First-principles data

Formula; Case; Functional; Remark; Isotropic ⁷³Ge hyperfine constant [MHz]; Anisotropic ⁷³Ge hyperfine coupling constant b (A∥ = a + 2b) [MHz]
Ge; iron at an interstitial site, at the measured lattice, charge +1, spin 3/2, about C3v symmetry, nucleus: Ge with 4 Ge at 2.43 to 2.49 Å and 1 Fe at 2.57 Å, 2.57 Å from the atom with the most spin; r²SCAN on HSE06 geometries; the isotropic part lacks core polarization; 0.58; 0.51
quartz-type GeO2; nitrogen-on-oxygen substitution complexed with a nitrogen-on-oxygen substitution, charge +1, spin 1/2, about C1 symmetry, nucleus: Ge with 3 O at 1.71 to 1.74 Å and 1 N at 1.92 Å, 2.72 Å from the atom with the most spin; DD-PBE0 on HSE06 geometries; the isotropic part lacks core polarization; 7.93; 0.42
zinc-blende Si0.5Ge0.5; niobium-on-silicon substitution, an ordered alloy, charge -1, spin 1, about Td symmetry, nucleus: Ge with 3 Si at 2.38 Å and 1 Nb at 2.53 Å, 2.53 Å from the atom with the most spin, mean of 4 alike; HSE06; the isotropic part lacks core polarization; 16.0; 0.49